First-principles data

When alpha-manganese(II) molybdate is calculated with HSE06, the formation energy is -2.03 eV per atom. Measurements on MnMoO4 (C2/m) find a formation enthalpy of -284.8 kcal/mol (298 K, solution calorimetry).
We ran HSE06 on NaAcS₂ (R3̄m) and found that its formation energy is -2.01 eV per atom.